Simulation summary

Calculations on Zn replacing Al (site 1 of 5) in WMoAl10 (space group P312) (sublattice concentration 1/30) with PBEsol yield an average DOS within approximately ±0.4 eV of the Fermi level of 0.208 states/eV per atom. With PBEsol, we obtain for RbK2NbO4 (space group I-42m) a c33 of 28.31 GPa, a c44 of 15.48 GPa, a Poisson's ratio (Voigt–Reuss–Hill average) of 0.368, a polycrystalline longitudinal sound velocity of 3.746 km/s, a v_t (polycrystal) of 1.712 km/s and a Debye characteristic temperature from elastic data of 205.4 K. With r2SCAN, we obtain for a neutral As vacancy (next to 3 Al and 1 In) in InGaAlAs3 (space group P3m1) (24 atoms per supercell, pure elements as reference) an E_form of 3.81 eV. With r2SCAN, we obtain for the (11-20) surface of MgCd2Zn2Se5 (space group R3m) (4.1 Å film) an ionization energy of 6.13 eV. Calculations on Ge replacing Si (9-fold site) in LaPd6Si4 (space group P-6m2) (sublattice concentration 1/12) with BEEF-vdW yield an average DOS within approximately ±0.4 eV of the Fermi level of 0.458 states/eV per atom. With HSE06, we obtain for a neutral Sn vacancy (10-fold site) in ZrTi6Sn4 (space group R-3m) (33 atoms per supercell, pure elements as reference) (remark: doubtful: it includes the strain energy of another functional's geometry) an E_form of 3.57 eV. With LDA (VWN), we obtain for a (110)-oriented VMo8 surface (space group I4/mmm) (13.2 Å thin film) (remark: doubtful: it includes the strain energy of another functional's geometry) a surface energy of 3.17 J/m². With HISS, we obtain for I replacing Cl in a sheet of ScOCl (sublattice concentration 1/8) (remark: doubtful) a conduction band minimum below the vacuum level of 2.98 eV. Calculations on the (010) surface of Bi3SeS3 (space group P21/m) (5.7 Å film) with PBEsol yield a work function φ of 4.50 eV. Calculations on a (100)-oriented MgTiZn surface (space group P4/nmm) (7.9 Å thin film) with r2SCAN yield a mean distance to the closest neighbouring atom of 2.731 Å, an extent of the slab's atomic coordinates along the surface normal of 6.584 Å and a shortest interatomic distance d_min of 2.649 Å. Calculations on B replacing C (next to 4 Si) in WSi2C3 (space group P3m1) (sublattice concentration 1/12) with BEEF-vdW (remark: doubtful: it includes the strain energy of another functional's geometry) yield a substitution energy of 1.39 eV. Calculations on an isolated sheet of AgCrO3F (space group C2/m) (1 monolayer) with HSE06+D3 yield an energy of cleavage of 0.33 J/m². With r2SCAN, we obtain for Ga substituting for Pb in tetragonal PbTiO3 (space group P4mm) (16.7% Ga) (remark: doubtful: two programs disagree under PBEsol) a largest atomic spin magnetic moment of 0.396 Bohr magnetons. With r2SCAN, we obtain for a (100)-oriented Ti3Ru4Al surface (space group I4/mmm) (10.7 Å thin film) an average DOS within approximately ±0.2 eV of the Fermi level of 0.550 states/eV per atom. With PBEsol, we obtain for a (0001)-oriented Ba8Sr6Ir surface (space group R-3) (14.1 Å thin film) a surface energy of 0.32 J/m². With r2SCAN, we obtain for a (010)-oriented PtNi3Si4 surface (space group P21/m) (8.5 Å thin film) an average DOS within approximately ±0.2 eV of the Fermi level of 0.304 states/eV per atom. Calculations on Ag6Zn6Sn (space group C2/m) with OFR2 yield an average DOS within approximately ±0.4 eV of the Fermi level of 0.271 states/eV per atom. With HISS, we obtain for the (101) surface of La3Zn2 (space group I4/mmm) (3.7 Å film) an average DOS within approximately ±0.2 eV of the Fermi level of 1.202 states/eV per atom. With r2SCAN, we obtain for V substituting for Nb (next to 2 Cu and 12 Nb) in Nb3Cu2 (space group I4/mmm) (1 in 15) a substitution energy of 0.02 eV. Calculations on Cd5SSeTe3 (space group R3m) with Stillinger-Weber (force field) yield a bulk modulus K of 48 GPa. Calculations on Zr8Ir5RhCo2 (space group Cm) with r2SCAN+rVV10 yield a cell volume per atom of 17.6 Å^3/atom. Calculations on Ta substituting for Mo (site 2 of 2) in MoN (space group P63/mmc) (1 in 16) with r2SCAN+SOC yield an average DOS within approximately ±0.4 eV of the Fermi level of 0.362 states/eV per atom. With HISS+SOC, we obtain for an isolated sheet of Li2SeI6 (space group R-3) (number of layers: 2) an ionization energy of 6.98 eV. With r2SCAN+SOC, we obtain for Cd replacing Cu in RbCuTe3 (space group C2/c) (sublattice concentration 1/6) an average DOS within approximately ±0.4 eV of the Fermi level of 0.341 states/eV per atom. With PET-OMAD-S (machine-learned potential), we obtain for neutral Zn on the Mg site in MgPd5Zn2 (space group I4/mmm) (32 atoms per supercell, pure elements as reference) an E_form of 0.64 eV. Calculations on MgLa2InN (space group P4/mmm) with HSE06 yield an average DOS within approximately ±0.4 eV of the Fermi level of 0.247 states/eV per atom. Calculations on the (100) surface of MgHg2Zn2Te5 (space group Imm2) (4.4 Å film) with HSE06 yield a surface energy of 0.17 J/m². Calculations on Ba replacing Cs (next to 1 Cl and 5 I) in Cs4ClI3 (space group Cmmm) (sublattice concentration 1/16) with r2SCAN yield a calculated maximum gap around the Fermi energy of 4.275 eV and a calculated occupied-unoccupied gap of 0.000 eV. Calculations on a neutral Se vacancy in CaFeOSe (space group P21) (32-atom cell) with HSE06 yield a mean outward relaxation of the nearest neighbours around the defect of -0.362 Å and a max. displacement of host atoms of 0.398 Å. Calculations on O replacing Se in stannite Cu2CdSnSe4 (sublattice concentration 1/16) with PBEsol yield a substitution energy of -0.47 eV. With PBEsol, we obtain for SrMoW5S8 (space group P1) an enthalpy of formation of -0.82 eV/atom. With SG4, we obtain for YPt2Pd3 (space group C2/m) an average DOS within approximately ±0.4 eV of the Fermi level of 0.855 states/eV per atom.